r2SCAN meta-GGA predicts that a dilute Sr solute in AlHf4N3 (P63/mmc) has a solution energy of Sr on the Hf site of 1.78 eV, a solution energy of Sr on the Hf site at saturation of 1.78 eV and a volume change per Sr atom substituting for Hf of 8.4 Å³.